When cubic tin nitride [I-43d] is calculated with r²SCAN, the electron effective mass m* is 0.10 m_0. When monoclinic ordered Ga0.5Al0.5P0.5Sb0.5 [Cm] (same cell size and shape as GaAlAsSb) is calculated with GGA-PBE (remark: doubtful: the gap is so narrow that the bands may be inverted), the electron effective mass m* is 0.06 m_0. When orthorhombic CaTiO2Cl2 [Pmm2] is calculated with LDA (remark: doubtful), the electron effective mass m* is 1.01 m_0. We ran vdW-DF-C09 on WMo3S8 [Pmm2] (remark: doubtful) and found that its electron effective mass m* is 0.74 m_0.